Computed values

Task: estimate the HSE06-D3(BJ)//r²SCAN+rVV10 result for a neutral Bi atom on Si's site in H/Si(001)-(2×1) with ε∥ = +1.5% (2.44 nm² cell) (remark: r2SCAN+rVV10 missed its lab check; its electronic state is in doubt).
Answer: segregation energy from the ninth to the sixth atomic layer, negative if favourable -0.02 eV and 9th-layer-to-top-layer segregation energy with that site's H lost as gas-phase ½ H₂, negative meaning favourable -1.50 eV